Computed values

| Crystal | Space group | Case | Functional | Remark | Result |
|---|---|---|---|---|---|
| first transition structure for aqueous F⁻ scission of the Si-Si bond of the silicon cluster model Si(SiH3)(OH)2-SiH3 | - | 1 further explicit water, etchant at 1 mol/L, associative path; at this point: Si-F forms | ωB97M-V/SMD//B3LYP-D4 | - | Si-Si Wiberg bond order (bond to the leaving group) 0.91; intrinsic atomic orbital charge on the central Si 1.11 e; intrinsic atomic orbital charge on the leaving Si 0.31 e; Si-F Wiberg bond order (forming bond) 0.17 |
| interstitial Ni in amorphous TiSi2O6 | - | charge +3, Fermi level at mid-gap, mean over cells' lowest sites | PBEsol on r2SCAN geometries | not checked against measurements; a learned potential made the glass; the glass settled further in some cells; charge or spin leaves the guest in some cells; an electronic state is unsure | solution energy (against bulk Ni) 3.77 eV; solution energy (against a free Ni atom) -1.69 eV |
| a-InZnO (In:Zn = 1:2) | - | O atom (bonded to 2 In and 1 Zn; 3.85 Å from the defect) at an O vacancy holding one H (charge +1; as H on metal; the missing O was bonded to 1 In and 3 Zn; nearest metals Zn at 1.7 Å, In at 1.9 Å, Zn at 2.2 Å, Zn at 2.7 Å and In at 3.3 Å) | HSE06 on r2SCAN geometries | such values missed their lab check; a learned potential made the glass | quadrupole coupling C_Q of ¹⁷O 4.92 MHz |
| wurtzite AlN with Si on 4.17% of the cation sites and C on 4.17% of the anion sites | - | stress-free, one quasi-random Al46Si2C2N46 cell, uniform polarization reversal through the layered hexagonal structure | DFT (r2SCAN) | the same calculation in r2SCAN+rVV10 missed its lab check; real films switch at far lower fields | intrinsic coercive field from the path's steepest slope (forward) 32.6 MV/cm; intrinsic coercive field from the path's steepest slope (backward) 33.2 MV/cm |
| amorphous Si40O70 (SiOₓ, x = 1.75) | - | reaction Si-Si + NH3 → Si-NH2 + H-Si of one molecule with one Si-Si bond, at one 2.31 Å bond picked as typical, with the attacked Si bonded to 3 O and 1 Si, and the leaving Si to 3 O and 1 Si at angles of 104°, 112° and 113° to the bond, in the product | r2SCAN+rVV10 | the glass is a bond-switching model | distance from the attacked Si to the leaving Si 3.93 Å; distance from the attacked Si to the molecule's N 1.69 Å; distance from the molecule's N to the transferred H 6.78 Å; distance from the leaving Si to the transferred H 1.45 Å |
| bare (0001)-oriented Ru | - | band of the bend of CH bonded to two C and Ru (the 7th highest in wavenumber of 7 such; one mode per cell) at the reacting site after the step C5H5* → C5H4* + H* (earlier: Cp is adsorbed alone), 1.0 nm² cell | DFT-PBEsol | not checked against measurements; the product may have lower forms | infrared intensity (per cell, field normal to the surface) 0.0 km/mol |
| a-GaZnO (Ga:Zn = 5:1) | - | O atom (bonded to 3 Ga; 3.19 Å from the defect) at an O vacancy holding two H (charge 0; as two H on metals; the missing O was bonded to 3 Ga; nearest metals Ga at 1.7 Å, Ga at 1.9 Å, Ga at 2.1 Å, Zn at 2.9 Å and Ga at 3.0 Å) | HSE06 on r2SCAN geometries | such values missed their lab check; a learned potential made the glass | quadrupole coupling C_Q of ¹⁷O 6.12 MHz |
| isolated cobalt adatom on a two-layer pseudomorphic cobalt film on the (111) surface of rhodium | - | - | DFT-PBEsol | the added element's arrangement is assumed | distance to the nearest Co atom (at the easiest hop's saddle) 2.22 Å; height above the clean surface's outermost atom (at the easiest hop's saddle) 1.51 Å; Bader charge (at the easiest hop's saddle) -0.01 e; magnitude of its Hirshfeld spin moment (at the easiest hop's saddle) 2.06 μB |
| gas-phase ion-pair formation e⁻ + ZrCl3(hmds) → ZrCl3⁻ + hmds⁺ (rearranged) + e⁻ | - | hmds: bis(trimethylsilyl)amido | PBE0-D3(BJ)//ωB97X-D3(BJ) | not checked against measurements; a ground state's spin is unsure | thermochemical threshold energy at 0 K 8.91 eV |
| Ni | No. 225 | isolated [100] wire in vacuum, 0.73 nm in diameter,, 14 atoms per repeat | r2SCAN on rescaled PBEsol geometries | not checked against measurements | excess energy over the bulk crystal (0 K) 0.989 eV/atom; excess energy per nominal surface area (0 K) 2.77 J/m² |
| a P vacancy near the interface of Al2O3 on In-terminated InP(001) | - | 2.0 Å into the InP from interface 1, the upper cation-terminated (001) face of InP against Al2O3, at a site bonded to 4 In, Fermi level at the VBM of InP, against black P | hybrid DFT (HSE06) | one site in one model; not checked against measurements | formation energy (charge +3) 0.75 eV; formation energy (charge +2) 1.33 eV |
| a-InGaO (In:Ga = 1:2) | - | O atom (neighbours Ga at 1.84 Å (which has 5 O), Ga at 1.94 Å (5 O), Ga at 2.16 Å (4 O); 2.45 Å from the defect) at an O vacancy holding two H (charge 0; as two H on metals; the missing O was bonded to 3 Ga; nearest metals Ga at 1.9 Å, Ga at 2.3 Å, Ga at 2.7 Å, Ga at 3.0 Å and Ga at 3.3 Å) | r2SCAN ΔSCF | not checked against measurements; a learned potential made the glass; includes a lasting rearrangement of the glass | core-level O 1s binding-energy shift (relative to its element's mean in the defect-free film) -0.37 eV |
| AlAs | F-43m | in uniaxial strain normal to (110), lateral lattice held | DFT (r2SCAN) | - | volume change (at 1.2% tensile strain) 1.2 %; volume change (at 3% tensile strain) 3.0 %; volume change (at 6% tensile strain) 6.0 %; volume change (at 9% tensile strain) 9.0 %; volume change (at 12% tensile strain) 12.0 %; volume change (at 15% tensile strain) 15.0 % |
| bare GaAs(110) | - | F atom (bonded to Ga of the surface; one of 2 alike) of reacted SF6 (split into F3S (with no bond to the surface) and 3 × F (on Ga)), coverage 0.74 per nm² | HSE06 ΔSCF on r2SCAN+rVV10 geometries | its lab check passed, but had no case like this; other products may be lower | core-level F 1s binding energy (from the vacuum level of the adsorbate-free surface, calibrated to one measured line) 689.35 eV |
| initially clean TiN(100) with 1.4/nm² of its N exchanged for O | - | recoil ejection of O from the surface, kick along the outward normal to the O atom, which has 5 O-Ti bonds to the surface and lies 0.14 Å below the highest atom, 0.71 nm² cell at 0 K, one trajectory after a recoil of 8.929 eV | r2SCAN molecular dynamics | - | force pulling the O back (at 5.25 fs) 1.72 eV/Å; force pulling the O back (at 10.77 fs) 2.87 eV/Å; force pulling the O back (at 15.81 fs) 3.53 eV/Å; force pulling the O back (at 22.83 fs) 3.57 eV/Å; force pulling the O back (at 31.69 fs) 2.27 eV/Å; force pulling the O back (at 41.08 fs) 1.42 eV/Å |
| Al(111) (clean surface) | - | ordered monolayer of the phosphonic acid C8H19O3P (R-PO(OH)2 → RPO3* + H2, R = octyl), 4.15 molecules per nm², 2 per cell | rev-vdW-DF2 | this kind of calculation missed its lab check; such tilts were far too large | mean tilt of the tails from the surface normal 43 degrees |